{"compound": "a single In adatom at a close-packed step of Ir(100)", "method": "RPBE", "remark": "the same calculation in r2SCAN+rVV10 missed its lab check on barriers", "E_d on the upper terrace (hop mechanism) [eV]": 0.431, "energy barrier for hops parallel to the step, at its lower edge [eV]": 0.359, "step-down diffusion barrier via the hopping mechanism, relative to the upper-edge site [eV]": 0.619, "ΔE_ES for the hopping mechanism, E_TS(descent) − E_TS(terrace) [eV]": 0.217}
{"compound": "a single Sn adatom at an A step (with a square microfacet) of Ag(111)", "method": "DFT-PBEsol", "remark": "the same calculation in r2SCAN+rVV10 missed its lab check on barriers", "E_d on the upper terrace (hop mechanism) [eV]": 0.063, "energy barrier for hops parallel to the step, at its lower edge [eV]": 0.328, "step-down diffusion barrier via the hopping mechanism, relative to the upper-edge site [eV]": 0.524, "ΔE_ES for the hopping mechanism, E_TS(descent) − E_TS(terrace) [eV]": 0.446, "step-descent barrier by exchange, from the upper step edge [eV]": 0.058, "Ehrlich–Schwöbel barrier via atomic exchange (saddle-point energy at the step minus that on the terrace) [eV]": -0.019}
{"compound": "lone Hf adatom on stepped Pd(111) at the B step (triangular microfacet)", "method": "DFT-PBEsol", "remark": "the same calculation in r2SCAN+rVV10 missed its lab check on barriers; the adatom is metastable, as it's lower once it enters or rearranges the surface; the program warned about an electronic state", "E_d on the upper terrace (hop mechanism) [eV]": 0.099, "step-down diffusion barrier via the hopping mechanism, relative to the upper-edge site [eV]": 1.291, "ΔE_ES for the hopping mechanism, E_TS(descent) − E_TS(terrace) [eV]": 1.268, "step-descent barrier by exchange, from the upper step edge [eV]": 0.010, "Ehrlich–Schwöbel barrier via atomic exchange (saddle-point energy at the step minus that on the terrace) [eV]": -0.013}
{"compound": "single Rh atom adsorbed at a close-packed step of V(110)", "method": "r2SCAN+rVV10", "remark": "this method missed its lab check on barriers; the adatom is metastable, as it's lower once it enters or rearranges the surface; the program warned about an electronic state", "E_d on the upper terrace (hop mechanism) [eV]": 0.392, "ΔE_ES for the hopping mechanism, E_TS(descent) − E_TS(terrace) [eV]": 1.483, "Ehrlich–Schwöbel barrier via atomic exchange (saddle-point energy at the step minus that on the terrace) [eV]": 0.223}
{"compound": "single Zn atom adsorbed at a close-packed step of Al(100)", "method": "r2SCAN+rVV10", "remark": "this method missed its lab check on barriers", "E_d on the upper terrace (hop mechanism) [eV]": 0.716, "energy barrier for hops parallel to the step, at its lower edge [eV]": 0.415, "step-down diffusion barrier via the hopping mechanism, relative to the upper-edge site [eV]": 0.789, "ΔE_ES for the hopping mechanism, E_TS(descent) − E_TS(terrace) [eV]": 0.059, "step-descent barrier by exchange, from the upper step edge [eV]": 0.609, "Ehrlich–Schwöbel barrier via atomic exchange (saddle-point energy at the step minus that on the terrace) [eV]": -0.121}
{"compound": "single In adatom at an A step (with a square microfacet) of Ni(111)", "method": "r2SCAN+rVV10", "remark": "this method missed its lab check on barriers", "E_d on the upper terrace (hop mechanism) [eV]": 0.067, "energy barrier for hops parallel to the step, at its lower edge [eV]": 0.198, "step-down diffusion barrier via the hopping mechanism, relative to the upper-edge site [eV]": 0.258, "ΔE_ES for the hopping mechanism, E_TS(descent) − E_TS(terrace) [eV]": 0.305, "step-descent barrier by exchange, from the upper step edge [eV]": 0.701, "Ehrlich–Schwöbel barrier via atomic exchange (saddle-point energy at the step minus that on the terrace) [eV]": 0.748}
{"compound": "a single Pt adatom at a B step (with a triangular microfacet) of Au(111)", "method": "DFT-PBEsol", "remark": "the same calculation in r2SCAN+rVV10 missed its lab check on barriers; the adatom is metastable, as it's lower once it enters or rearranges the surface", "E_d on the upper terrace (hop mechanism) [eV]": 0.129, "energy barrier for hops parallel to the step, at its lower edge [eV]": 0.660, "step-down diffusion barrier via the hopping mechanism, relative to the upper-edge site [eV]": 0.774, "ΔE_ES for the hopping mechanism, E_TS(descent) − E_TS(terrace) [eV]": 0.402, "step-descent barrier by exchange, from the upper step edge [eV]": 0.242, "Ehrlich–Schwöbel barrier via atomic exchange (saddle-point energy at the step minus that on the terrace) [eV]": -0.130}